1. CeCo2Ge2 (I4/mmm): DFT-PBEsol (remark: doubtful) N(E) within ~0.2 eV of EF 1.487 states/eV per atom, spin polarization near the Fermi level 28.23 %
2. AlB2-type NbB2 (P6/mmm, #191), +2.4% equibiaxial strain in (0001), other strain components zero: DFT-PBEsol N(E) within ~0.2 eV of EF 0.337 states/eV per atom, average vF 8.056 10⁵ m/s, strain energy 22.64 meV/atom, average in-plane stress (tensile positive) 16.11 GPa
3. Ni3CoB4 (Pm, #6): DFT-PBEsol N(E) within ~0.2 eV of EF 0.529 states/eV per atom
4. Ni3In2Sb2 (C2/m, #12): LAK N(E) within ~0.2 eV of EF 0.443 states/eV per atom